Computed values

1. ZrVSe4 (P2/m, No. 10), freestanding sheet, 2 ML: HSE06+D3(BJ) (remark: doubtful: the cells may be in different spin or electronic states, so their differences needn't come from the stated change) WF 6.09 eV
2. Mn4VFeAl2 (P4/mmm): DFT-PBEsol (remark: doubtful) volume 11.6 A^3/atom
3. PtPdNi2Ge4 (Pm), Ga substituting for Pt, 1 in 4: r2SCAN+SOC N(E) within ~0.4 eV of EF 0.344 states/eV per atom
4. Cu3Au-type MnNi3, Mo substitutional on Ni (MoNi), dopant: Mo, 8.33%: PBEsol+DMFT largest screened d-shell local moment in the paramagnetic phase 3.225 Bohr magnetons, maximum equal-time d-shell moment 3.461 Bohr magnetons
5. MgBeSe2 (I-42d), (110) surface, 8.0 Å film: DFT (r2SCAN) surface energy γ 0.51 J/m^2
6. Ge3BiGaTe6 (Cm), neutral Te vacancy (site 2 of 6), 33-atom cell: DFT (LDA) N(E) within ~0.4 eV of EF 0.338 states/eV per atom
7. Co2In3 (P-3m1, No. 164), neutral Co monovacancy (VCo), 30-atom simulation cell, In-rich chemical potentials: DFT (r2SCAN) (remark: doubtful: the cells may differ in a second way, such as a distortion that only some of them made, so their differences needn't come from the stated change) energy of formation -0.62 eV
8. Ba2InO3Br (P4/nmm), (100) surface, 8.5 Å film: N12-SX E_vac − E_CBM 2.93 eV
9. Sb2SSe2 (R3m), Cl substituting for S, 1 in 7: r2SCAN+D3(BJ) substitutional energy -0.23 eV
10. Ca2AuBi (1 1 0) (Fm-3m, No. 225), film thickness 7.9 Å: hybrid DFT (HSE06) calculated bandgap energy 0.00 eV
11. ErCuAl (P-62m): DFT-PBEsol calculated bandgap energy 0.00 eV
12. L12 TaRh3 (Pm-3m, No. 221), Sn substitutional on Rh (SnRh), site fraction 1/24: DFT (r2SCAN) N(E) within ~0.4 eV of EF 0.526 states/eV per atom